Al(100) slab, initially bare, with Cl surface coverage of 18.9 atoms per square nanometre, A = 1.27 nm² per surface cell by r2SCAN+rVV10 (remark: a rebuilt layer, which a real surface needn't reach; from a provisional projection) => mean Cl-Al ICOHP (added Cl bonded to 1 Al) -6.89 eV, mean Cl-Al bond order ICOBI (added Cl bonded to 1 Al) 0.86
InGaZnO4 (amorphous, quench rate = 3 K/ps), O atom (bonded to 2 In and 1 Ga; to 3 In and 1 Ga without the defect; 1.79 Å from the defect) at an O vacancy (charge +2; the missing O was bonded to 1 In, 1 Ga and 2 Zn; nearest metals Zn at 2.1 Å, Zn at 2.2 Å, Ga at 2.2 Å, In at 2.3 Å and Ga at 2.9 Å) by LAK on r2SCAN geometries (remark: such values missed their lab check; a learned potential made the glass) => quadrupole coupling C_Q of ¹⁷O 4.61 MHz